Calculated properties

compound  space group  system  functional  remark  result
Ba2PbF6  Immm  -  r2SCAN  -  mean atomic volume 19 Å3/atom
PdSn4  Ccce  -  r2SCAN  without LO-TO splitting  ω_max(Γ) 157 cm⁻¹
ordered In0.5Al0.5BN2  Pm  -  PET-OMAD-S (machine-learned potential)  -  mean atomic volume 9 Å3/atom
WNb5  C2/m  fixed WMo5 cell  HSE12s  -  mean density of states in a window of roughly ±0.2 eV centred on EF 0.954 states/eV per atom